Calculated properties

compound  symmetry  functional  result
magnesium orthogermanate (Mg2GeO4)  Fd-3m  r2SCAN, averaged at 300 K  ⟨mh*⟩ 2.53 m0
Na4LiAlS4  I222  a calculation of effective masses (r2SCAN on HSE06's structure, without spin-orbit coupling)  ⟨mh*⟩ 2.91 m0; conduction-band density of states effective mass 0.32 m0; electron effective mass in the lightest direction 0.31 m0; m*e along the heaviest axis 0.37 m0; interband spacing to the next-higher band at the electron band edge 0.95 eV; valence-band DOS effective mass 7.78 m0